Computed values

| Formula | Symmetry | Case | Method | Remark | Result | experiment |
|---|---|---|---|---|---|---|
| Au4In3Sn | Pmm2 | - | LDA | - | density of states N(E) averaged over approximately EF ± 0.4 eV 0.338 states/eV per atom | - |
| hafnium indium carbide MAX phase | - | - | r²SCAN+rVV10 | - | density of states N(E) averaged over approximately EF ± 0.4 eV 0.249 states/eV per atom | - |
| Th₂AlH₄ | I4/mcm, No. 140 | neutral Al-site vacancy (V_Al), 42-atom cell | r²SCAN | - | density of states N(E) averaged over approximately EF ± 0.4 eV 0.322 states/eV per atom | - |
| Hf3Nb2C5 | C2/m | - | r²SCAN | - | density of states N(E) averaged over approximately EF ± 0.4 eV 0.265 states/eV per atom | - |
| Cr₂AlB₂ | Cmmm, No. 65 | Ga on the Al site (Ga_Al), under +1% of biaxial strain in the (100) plane (on the ordered crystal's own axes), 1 in 5 | GGA-PBE | - | density of states N(E) averaged over approximately EF ± 0.4 eV 0.533 states/eV per atom | - |
| L12 Ni₃Fe | Pm3̄m, No. 221 | - | GGA-PBE | - | density of states N(E) averaged over approximately EF ± 0.4 eV 0.876 states/eV per atom; near-EF spin polarization -59.61 %; largest local magnetic moment (spin contribution) 2.912 μB | ordered moment 3.1 μB (single crystal, for Fe, 300 K, atomically ordered, neutron scattering) |
| Si₄GeC₃ | P4̄3m, No. 215 | - | LDA | doubtful | density of states N(E) averaged over approximately EF ± 0.4 eV 0.099 states/eV per atom | - |
| fluorite-type cobalt disilicide | Fm3̄m, No. 225 | neutral interstitial B atom (Bᵢ), 48-atom cell | GGA-PBE | - | density of states N(E) averaged over approximately EF ± 0.4 eV 0.279 states/eV per atom | - |